Computed values

BEEF-vdW predicts that substitutional Ni on the Ir site in YTiNbIr2 (I-4m2, No. 119) (1 in every 10 substituted) (remark: doubtful: it includes the strain energy of another functional's geometry) has a substitutional energy of 1.27 eV.
r²SCAN+rVV10+SOC gives substitutional Ge on the P site (next to 2 Ga and 2 In) in In3Ga2P2As3 (Cm, No. 8) (1 in every 6 substituted) (remark: doubtful: it includes the strain energy of another functional's geometry) a substitutional energy of 1.41 eV.
DFT-LDA gives Sc substituting for W (site 3 of 3) in W3MoS2Te6 (Pmm2) (1 in 6) (remark: doubtful: it includes the strain energy of another functional's geometry) a substitutional energy of -0.83 eV.
r²SCAN predicts that substitutional Ge on the Ni site in FePt2Ni (P4/mmm, No. 123) (1 in every 8 substituted) has a substitutional energy of 0.09 eV.